{"compound": "Ru4IrCu3Al6", "space_group": "Amm2", "system": "Ga substituting for Al (site 3 of 6), 16.7% Ga", "method": "LDA", "electronic DOS in a window of about ±0.4 eV centered on the Fermi energy [states/eV per atom]": 0.508}